We ran r2SCAN+U shifted to the HSE06 gap on BaMo(BO₃)₂ [P-1] and found that its static refractive index n(0) is 1.91, its clamped-ion dielectric permittivity ε(∞) is 3.64, its index of refraction n for 589 nm light is 1.97, its Δn (long-wavelength limit) is 0.189, its optical anisotropy Δn (589 nm) is 0.236 and its direct absorption onset at α = 1 μm⁻¹ is 3.30 eV.